First-principles data

| compound | symmetry | theory | result |
|---|---|---|---|
| YSbS | P4/nmm | PET-OMAD-S (machine-learned potential) | elastic Debye temperature 312.5 K |
| Co4Rh5Zn | P4/mmm | DFT (PBEsol) | formation energy 0.0 eV/atom |